Calculated properties

formula & symmetry & system & functional & remark & result \\
\hline
intermetallic GdHg & No. 221 & (110) face, d$_{slab}$ = 15.7 Å & r2SCAN & - & average DOS within approximately ±0.2 eV of the Fermi level 0.810 states/eV per atom; spin polarisation near the Fermi level 19.16 %; largest local magnetic moment (spin contribution) 7.506 μB \\
Li$_3$HTeO$_4$ & No. 11 & neutral Te vacancy (VTe), supercell of 36 atoms & HSE06+D3(BJ) & - & calculated maximum bandgap in the neighbourhood of the Fermi energy 3.199 eV; calculated E$_{gap}$ (HOMO-LUMO) 3.199 eV; total magnetization of the cell 2 μB; largest local magnetic moment (spin contribution) 0.817 μB \\
HfGa2 & Cmmm & - & MACE-MPA-0 (machine-learned potential) & - & formation energy per atom -0.5 eV per atom \\
Ni5Al & - & (010) film, about 11 Å thick ({110} on the underlying cubic axes), with Cu for the outermost Ni & HSE06 & - & average DOS within approximately ±0.2 eV of the Fermi level 0.242 states/eV per atom; spin polarisation near the Fermi level -11.73 %; largest local magnetic moment (spin contribution) 0.814 μB \\
Ti$_3$Ge (titanium germanide) & No. 139 & Si at the Ge position (SiGe), substituted fraction x = 1/9 & MS-B86bl & - & average DOS within approximately ±0.4 eV of the Fermi level 1.048 states/eV per atom \\
intermetallic VPd$_{11}$ & No. 65 & (010) face, d$_{slab}$ = 5.8 Å & r²SCAN+SOC & doubtful: it includes the strain energy of another functional's geometry & specific surface energy 1.7 J m-2 \\
intermetallic LiMoOsAl & No. 216 & Cd at the Al position (CdAl), substituted fraction x = 1/8 & r²SCAN+SOC & - & average DOS within approximately ±0.4 eV of the Fermi level 0.309 states/eV per atom \\
Sc2VNi9 & P4/mmm & Nb substituting for V, 1 in 4 & r2SCAN & - & a 3.624 Å; cell length c 10.91 Å; average bond length at the dopant site (12 nearest neighbors) 2.541 Å; relative variation of the volume per atom 0.884 % \\